Computed values

Ga_Al (3-fold site) in LaRhAl5 in P4/mmm (site fraction 1/20) was studied in mBEEF (remark: doubtful: it includes the strain energy of another functional's geometry), where its energy of substitution equals 0.0 eV.